First-principles data

When RaGe₂O₅ (space group #64) is calculated with HSE06, the calculated minimum direct band gap is 3.78 eV, the ρ_calc is 7.29 g/cm3 and the ΔE vs. competing phases is 79 meV atom⁻¹.

We ran derived from HSE06, and from the study of a defect (r2SCAN, against HSE06's band edges, with one trapped carrier's self-interaction removed) on As incorporated on the Se sublattice in TeSeO₄ (space group #46) and found that its depth of the dopant acceptor level from the nearest band edge is 1.00 eV.

When the (10-10) face of HfMn₂ (space group #194) is calculated with r²SCAN (remark: on the Mn side of (10−10), next to Hf and Mn), the final-state energy for NH₃ dissociation onto adjacent sites (r2SCAN) is -2.39 eV.

When the (001) face of AgSi₂₉N₄₀ (space group #1) is calculated with r²SCAN, the surface formation energy is 2.06 J/m^2.

We ran r2SCAN+U on MgNi₂O₃ (space group #71) and found that its net spin moment is 0.00 μ_B/atom.

We ran r²SCAN on Sr₂VO₄Br (space group #57) and found that its formation energy is -3.05 eV/atom.

We ran r2SCAN+rVV10 on La₂Ni₂I (space group #194) and found that its mean surface energy of the equilibrium morphology is 0.78 J/m^2, its Wulff area fraction of the main facet family is 35 %, its flatness of the minimum-surface-energy crystal shape is 1.844, its crystal elongation from the Wulff construction is 1, its sphericity of the Wulff shape is 0.89 and its ΔE_f (5 nm particle) is -0.595 eV/atom.

We ran r²SCAN on Rb₂TeO₃ (space group #12) and found that its ρ_calc is 4.09 g/cm3, its ΔE vs. competing phases is 11 meV atom⁻¹ and its atomization energy per atom is 3.65 eV/atom.

When Th₃Sn (space group #221) (face: (1 0 0)) is calculated with r²SCAN, the minimum surface energy among terminations of the (100) plane is 0.98 J/m^2 and the work function of the most stable (100) termination is 3.26 eV.

When Na3GdI2Br4 (space group C2) is calculated with HSE06, the calculated minimum direct band gap is 4.37 eV.

When Zr₃GeSi (space group #65) is calculated with r²SCAN, the calculated band-gap energy is 0.00 eV.

We ran r2SCAN+rVV10 on Zr₄SnS₈ (space group #166) and found that its formation energy is -1.60 eV/atom.

When the (10-10) face of Sc₃Zr₂Sb₃ (space group #193) is calculated with RPBE, the RPBE-calculated oxygen adsorption energy ΔE_O* is -3.16 eV.

We ran r²SCAN on the (103) face of ordered NiGe₀.₇₅Si₀.₂₅ (space group #11) (spin-paired calculation) and found that its surface formation energy is 1.66 J/m^2.

We ran HSEsol on K₇Ca₈PbBi₈Cl₄₈ (space group #2) and found that its atomic volume is 32.1 Å³ per atom.

We ran HSE06 on AgInSe₂ (space group #166) and found that its calculated minimum direct band gap is 0.27 eV and its calculated band gap with SOC is 0.15 eV. Measurements on AgInSe2 (chalcopyrite, I-42d) find a band gap of 1.24 eV (direct) and a band gap of 1.25 eV.

We ran r2SCAN+rVV10 on K₂Cd(N₃)₄ (space group #12) and found that its net spin moment is 0.00 μ_B/atom.

We ran r²SCAN on the (10-12) face of ScHf₂N₃ (space group #164) and found that its adsorption energy E_ads of H at the r2SCAN level is -0.654 eV.

When AgZn2InS4 (space group I-42m) is calculated with r2SCAN+rVV10, the net spin moment is 0.00 μ_B/atom.

We ran r²SCAN on HoGa₂ (space group #191) and found that its K_0 is 85 GPa.

When the neutral Ag vacancy in Ag₂InGaTe₄ (space group #82) is calculated with r²SCAN, the net moment change per monovacancy (ΔM_vac) is 0.00 Bohr magnetons.

We ran r2SCAN+rVV10 on BaCu₃Sb₂ (space group #12) and found that its calculated band-gap energy is 0.00 eV.

We ran r²SCAN on Ni₈Sn (space group #139) and found that its maximum local moment m_max is 0.66 Bohr magnetons, its saturation magnetic polarisation J_s is 0.47 T, its abs((N_↑ − N_↓)/(N_↑ + N_↓)) at E_F is 60 % and its ferromagnetic stabilization energy relative to the lowest competing magnetic order is 26 meV per magnetic atom.

We ran the study of adsorption in HSE06+D4 (starting from r2SCAN's structures) on the (10-14) surface of B6C (space group R-3m) and found that its HSE06-D4 E_ad of O is -1.92 eV.

We ran r²SCAN on the (021) face of CaHf₃N₄ (space group #65) and found that its r2SCAN energy change on adsorption of H₂O without dissociation is -0.78 eV.

When the (100) face of IrPS (space group #198) is calculated with r²SCAN, the ionization potential (IP) is 5.24 eV.

We ran r²SCAN on V2RuGe (space group Ama2) and found that its ρ_calc is 8.62 g/cm3, its ΔE vs. competing phases is 14 meV atom⁻¹, its atomization energy per atom is 5.32 eV/atom and its total DOS at the Fermi energy is 0.56 per eV per atom.

When scheelite SrWO₄ (space group #88) is calculated with HSE06 with spin-orbit coupling where it matters, over all directions, the m_e* is 3.26 m₀.

We ran r²SCAN on the (011) face of K₂Si₄O₉ (space group #2) and found that its surface formation energy is 0.44 J/m^2.

We ran HSE06 on KAgSrNb₆Cl₁₈ (space group #146) and found that its net spin moment is 0.00 μ_B/atom.

When Zn4Al (space group R-3m) is calculated with r²SCAN, the K_0 is 88 GPa.

We ran r2SCAN+rVV10 on the (111) face of Nd₂CdSb₄ (space group #115) and found that its surface formation energy is 0.88 J/m^2.